DFT results

At the ωB97X-D3(BJ) level, gaseous IrMe3 (name: trimethyliridium) shows a Hirshfeld charge on the Ir atom of 0.20 e and a Hirshfeld charge on each methyl ligand of -0.07 e.
At the PBEsol ΔSCF on r2SCAN+rVV10 geometries level, a C atom (in CO; bonded to O, and to N of the surface) of reacted CO (turned into CNO (with N from the slab, on Ta)) on clean (100) facet of the cubic polymorph of TaN (distorted structure) (areal coverage of 0.65 per square nanometer) (remark: its lab check passed, but had no case like this; the thin slab distorts; the surface is metastable, as it has a lower form; includes a rearrangement of the slab; the slab is probably too thin, so it may be 0.4 eV off; other products may be lower) shows a core-level C 1s binding energy (from the Fermi level, calibrated to one measured line) of 287.48 eV.
At the unimolecular rate theory on CCSD(T)//PBE0-D3(BJ) level, gaseous Al(N(CH3)2)I2 (10 Pa in 100 Pa of N2) (remark: the same calculation in ωB97M-V missed its lab check on main-group rates) shows a log10 of the total one-step unimolecular decomposition rate in s⁻¹ (100 °C) of -10.2, a log10 of the total one-step unimolecular decomposition rate in s⁻¹ (200 °C) of -5.2, a log10 of the total one-step unimolecular decomposition rate in s⁻¹ (300 °C) of -1.9, a log10 of the total one-step unimolecular decomposition rate in s⁻¹ (400 °C) of 0.4 and a temperature at which the total one-step unimolecular decomposition rate reaches 0.01 s⁻¹ of 300 °C.
At the r2SCAN ΔSCF on r2SCAN+rVV10 geometries level, a surface N atom (bonded to 3 Ga, and to B of the adsorbate; level with the adsorbate-free surface's top heavy atom) beside reacted BCl3 (split into BCl2 (on N) and Cl (on Ga)) on clean GaN(10-10) surface (areal coverage of 1.01 per square nanometer) (remark: its lab check passed, but had no case like this; other products may be lower) shows a core-level N 1s binding energy (from the vacuum level of the adsorbate-free surface, calibrated to one measured line) of 402.97 eV, a core-level N 1s binding-energy shift (relative to the substrate's own line) of 1.18 eV, an initial-state part of the N 1s shift (relative to the substrate's own line) of 0.65 eV and a final-state (screening) part of the N 1s shift (relative to the substrate's own line) of 0.53 eV.